DFT results

Crystal & Space group & System & Method & Result \\
\hline
CaWO4 & I41/a & substitutional Fe on the W site, 12.5% Fe-doped & PBEsol & net spin magnetic moment per cell 2 μB; largest on-site spin moment 1.237 μB \\
Zr6CN2 & P-31m & (10-10) surface plane, 4.9 Å thick & r2SCAN+SOC & workfunction 3.03 eV \\